Calculated properties

bixbyite indium sesquioxide [No. 206], magnesium–fluorine complex (Mg_In–F_i), charge -1, spin 1/2, on the In site with 6 O at a mean 2.18 Å, about C1 symmetry, nucleus: In with 5 O at 2.12 to 2.20 Å and 1 F at 2.13 Å, 3.11 Å from the atom with the most spin; r2SCAN on HSE06 geometries (remark: a lower, rearranged state exists; the isotropic part lacks core polarization); ¹¹⁵In isotropic hyperfine constant -13.5 MHz; anisotropic ¹¹⁵In hyperfine interaction constant b (A∥ = a + 2b) -0.31 MHz
monoclinic InGaZnO4 (indium gallium zinc oxide) [No. 10], rhenium-for-gallium substitution (ReGa), Ga and Zn ordered in rows, charge +1, spin 3/2, about C1 symmetry, nucleus: In with 6 O at 2.14 to 2.24 Å, 3.64 Å from the atom with the most spin; HSE06 hybrid DFT (remark: the isotropic part lacks core polarization); ¹¹⁵In isotropic hyperfine constant 32.7 MHz; anisotropic ¹¹⁵In hyperfine interaction constant b (A∥ = a + 2b) 1.47 MHz